Simulation summary

formula, symmetry, case, method, remark, result
CH3CNHCH3(a) → CH3CNHCH2(a) + H(a) on the Ru(10-15) facet, -, -, harmonic transition-state theory on rev-vdW-DF2, this method missed its lab check on barriers, "200 °C forward rate constant, log10(k/s⁻¹) 7.3; 300 °C forward rate constant, log10(k/s⁻¹) 8.2; 400 °C forward rate constant, log10(k/s⁻¹) 8.8; log10 of the reverse rate constant in s⁻¹ at 300 °C, per site at unit coverages 5.1"
third transition state in the aqueous cleavage of the Si-H bond of Si(SiH3)(PH2)(OH)-H (a cluster model of silicon with phosphorus) by OH⁻, -, "3 further explicit waters, etchant at 1 mol/L, associative path; at this point: H transfer", ωB97M-V/SMD//B3LYP-D4, -, IAO charge on the central Si atom 1.21 e; IAO partial charge of the leaving hydrogen atom -0.45 e
α-cristobalite SiO2(101) slab with single (Q3) silanols at a coverage of 4.9 nm⁻², -, "Al atom (in C3H9Al; bonded to 3 C, and to O of the surface) of the adsorbed product of the step O-SiMe3* + Al2Me6 → O-Al2Me5* + SiMe4 (earlier: SiMe3(NMe2) binds at O-H and loses NMe2 as HNMe2), coverage 0.61 × 10¹⁴ cm⁻²", r2SCAN+rVV10, the product may have lower forms, d_min(Al–C) 1.96 Å; longest Al-C bond distance 2.03 Å; d(Al–O_surf) 1.98 Å; vertical offset Δz from the highest non-H atom of the pre-adsorption surface 1.8 Å
free-standing rutile (P42/mnm) SnO2(110) slab with 4 cation layers, -, "(2×1) cell, 1 NH3(ads)/43 Å² on each side", r2SCAN+rVV10, not checked against measurements; sensitive to the arrangement of H; the k-mesh can miss a band edge, average ionization potential of the two surfaces 5.99 eV; electron affinity averaged over both surfaces 4.30 eV; calculated band gap (counting any surface states) 1.68 eV
"Si(100)-(2×1), with one Cl on each dimer atom", -, "etch step (*Si)2(*SiCl)Si• + CH2F2(g) → (*Si)2(*SiCl)SiF + CH2F(g) (the dangling bond taking F from CH2F2), 1.18 nm² cell", r2SCAN+rVV10, "its k-points omit Γ, so the gap may be too wide", lowest unoccupied energy level of the slab relative to vacuum after the reaction step and removal of any gaseous product -4.77 eV
TaC(100)-supported Ag_2 cluster (bare support), -, "lowest total energy among the structures sampled, no cluster-surface reaction", RPBE, the same calculation in r2SCAN+rVV10 missed its lab check, energy gain per atom on clustering of isolated adatoms (positive if clustering is favorable) 0.13 eV; detachment energy of one atom to an isolated adatom 0.26 eV; excess energy per atom relative to the bulk metal 0.72 eV; average energy per atom needed to remove all atoms of the cluster from the surface to vacuum as free atoms 1.29 eV
cobalt metal, P63/mmc, "cleavage fracture on a (0001) plane decorated with Pd_Co substitutional defects, Pd coverage 4.78 atoms nm⁻² or 1 per 4 primitive 1×1 cells, no net cell charge, cleavage through a 1.98 Å interlayer gap", RPBE on rescaled PBEsol geometries, not checked against measurements, relaxed cleavage energy (sum over both faces) 3.34 J m⁻²
the gas-phase reaction GaH2(nPr) → GaH + C3H8, -, -, transition-state theory on PBE0-D3(BJ), not checked against measurements, lg(k∞/s⁻¹) at T = 200 °C -11.3; lg(k∞/s⁻¹) at T = 300 °C -7.0; lg(k∞/s⁻¹) at T = 400 °C -4.1
gaseous Al(NH3), -, name: amminealuminium, ωB97M-V//ωB97X-D3(BJ), a structure keeps a stray imaginary mode, change in cation energy upon geometry optimization from the neutral structure -0.02 eV
[Ce(NO3)(OH)(H2O)6]⁺ dissolved in water, -, "distorted tricapped trigonal prismatic, doublet, ligand bound by 2 O; ligand, in any protonation state: nitrate", B3LYP-D4/C-PCM with no outer waters, -, highest harmonic frequency 3840 cm-1
Li2AgGe, R-3m, r2SCAN structure, PBEsol + Boltzmann transport with a constant mean free path, not checked against measurements, "orbital MR (B ⊥ I, Bλ = 100 T nm, three-axis average) 1.9 %; orbital MR (B ⊥ I, Bλ = 1000 T nm, three-axis average) 59 %; longitudinal orbital MR (three-axis average, field × mean free path = 100 T nm) 1.3 %; longitudinal orbital MR (three-axis average, field × mean free path = 1000 T nm) 20 %"
antiparallel bilayer of MoSe2 midway between AbA BaB and AbA CbC stacking, -, "stacking sequence read from the bottom up, capital letters denote anions", r2SCAN+rVV10, not checked against measurements, relative energy with respect to AbA BaB stacking 22.59 meV per unit cell; interlayer separation measured between the facing planes of atoms 3.392 Å
"rearranged form of fluorinated β-Ga2O3(010), with terminal F and bridging F, after replacing 4.4 O per nm² by 2 F each", -, "removal of one surface atom as GaF3(g), 1.37 nm² cell", rev-vdW-DF2//r2SCAN+rVV10, "not checked against measurements; a rebuilt layer, which a real surface needn't reach; an upper bound", "energy cost of removal at the easiest site found, with any ligands abstracted from the surface 3.49 eV"
wurtzite-type AlN with lutetium substituted on 33.3% of the cation sites, -, "(0001) film, +1% biaxial strain, Al32Lu16N48 SQS cell, homogeneous polarization switching via the h-BN-like structure", HSE06 on r2SCAN+rVV10 geometries, -, calculated band gap (at the transition state) 2.52 eV
Si-terminated tetragonal MoSi2(112) with one Mo atom 5.0 Å below the surface replaced by As, -, -, RPBE on rescaled rev-vdW-DF2 geometries, the same calculation in rev-vdW-DF2 missed its lab check on pure metals, "substitution energy of As for Mo (As referenced to gas-phase AsH3 minus 3/2 H2, Mo to solid Mo) 4.42 eV"
unpassivated TiC(100) surface, -, "etch step NF3(g) → F (on 1 Ti) + NF2 (on 1 Ti) (NF3 breaking its N-F bond), 1.21 nm² slab cell", RPBE//r2SCAN+rVV10, not checked against measurements, reactant adsorption energy before reaction (negative means binding) 0.17 eV
amorphous oxide with a metal composition of In:Ga:Zn = 3:2:1, -, "O atom (bonded to 3 In and 1 Zn; 2.36 Å from the defect) at interstitial H (charge -1; as H on metal; nearest metals In at 1.9 Å, In at 1.9 Å, Zn at 2.7 Å, In at 3.2 Å and In at 3.3 Å)", r²SCAN, such values missed their lab check; a learned potential made the glass; usually not the lowest form at this charge, C_Q (e²qQ/h) of ¹⁷O -1.73 MHz; quadrupole asymmetry parameter η 0.80
amorphous Al2O3 with 7.2×10¹⁴ OH/cm², -, "reaction O-H* + HfCl4 → O-HfCl3* + HCl at a full inhibitor layer of bis(dimethylamino)dimethylsilane (bound by SiMe2(NMe2)2 + H* → SiC4H12N* + C2H7N; 1.8 per nm²), less one molecule per cell,, supercell area 1.11 nm², p_gas = 10 Pa", transition-state theory on HSE06-D3(BJ)//r2SCAN+rVV10, not checked against measurements; one patch of a glass that a learned potential made; the slab has a lower form; with estimated vibrations, activation energy for reaction out of the adsorbed state from the Arrhenius equation at 250 °C 0.98 eV; log10 of the forward rate constant from the adsorbed state (s⁻¹) at 250 °C 3.7; log10 of the backward rate constant (s⁻¹) at 250 °C 11.8; lg of the reactive collision probability at the surface at 250 °C 0.0
Ti2AlC, P63/mmc, "Mo diffusion via vacancies, substituting for Al, as a complex with a vacant Al site", r²SCAN, -, transition-state molybdenum magnetic moment 0.02 μB; transition-state relaxation volume -1.2 Å3; d_min(Mo-Ti) at the TS 2.72 Å; d_min(Mo-Al) at the TS 2.77 Å
gas-phase dissociation SiF3(Me-amd) → SiF3 + Me-amd, -, "Me-amd: N,N'-dimethylacetamidinato", r2SCAN-D4//ωB97X-D3(BJ), not checked against measurements, D_0 4.41 eV
an isolated pair of neutral N and Sn atoms, -, "lowest electronic state found, spin-unrestricted", scalar-relativistic r2SCAN, -, 2M_S at R = 1.6 Å 1; 2M_S at R = 1.8 Å 1
amorphous gallium-zinc oxide (1:5 Ga:Zn), -, "O atom (bonded to 1 Ga and 2 Zn at 1.78 to 1.95 Å), quenched, defect-free, sample ID 1", LAK on r2SCAN geometries, such values missed their lab check; a learned potential made the glass, C_Q (e²qQ/h) of ¹⁷O 4.01 MHz
"EtOH adsorbed on fluorinated anatase TiO2(101), with 5.2 terminal F and 5.2 bridging F per nm²", -, "molecular adsorbate, areal density 0.86 nm⁻²", ωB97M-V//r2SCAN+rVV10, not checked against measurements, Ead (negative values indicate attraction to the surface) -0.63 eV
Mo(110) (clean) vs. a-SiO2 (4.1 OH nm⁻²), -, "initial uptake of tricarbonyl(trimethylenemethane)ruthenium after the inhibitor butanal (100 Pa; a layer with a one-molecule gap in each cell wherever it stays), precursor gas at 10 Pa", transition-state theory on r2SCAN+rVV10 (no better than guessing on published processes), "this method missed its lab check on sticking probabilities; first steps on ideal surfaces, not a film's selectivity; one patch of a glass that a learned potential made; the reference surface relaxed to a lower form; the slab has a lower form; this approach missed its lab check on selectivity; uptake on Mo(110) is rough", log10 of the uptake rate ratio of Mo(110) to SiO2 at 150 °C -17.7